bare rutile TiO2(110), Mo atom (in F4Mo; bonded to 4 F, and to 2 O of the surface) of reacted MoF6 (split into F4MoO (with O from the slab, on O and Ti) and 2 × F (on Ti)), coverage 0.87 per nm² | PBEsol ΔSCF on r²SCAN+rVV10 geometries (remark: its lab check passed, but had no case like this; its calibration, in a metal, may not carry over; other products may be lower; less sure, as electrons probably drifted into a level that the hole pulls down; functionals disagree widely; less sure for a transition metal in a compound) | Mo 3d5/2 binding energy (referenced to the vacuum level of the adsorbate-free surface, calibrated to one measured line): 238.42 eV
Mo(110), with half a layer of O in threefold hollows (2×1), surface Mo atom (bonded to O and 10 Mo, and to O of the adsorbate; 1.1 Å below the adsorbate-free surface's top heavy atom) beside reacted BuPO3H2 (split into C4H10O3P (on Mo) and H (on O)), coverage 0.55 per nm² | PBEsol ΔSCF on r²SCAN+rVV10 geometries (remark: its lab check passed, but had no case like this; other products may be lower) | Mo 3d5/2 binding energy (referenced to the Fermi level, calibrated to one measured line): 228.19 eV | molybdenum 3d5/2 core-electron binding energy shift (ΔCEBE) from the same level in the substrate: 0.30 eV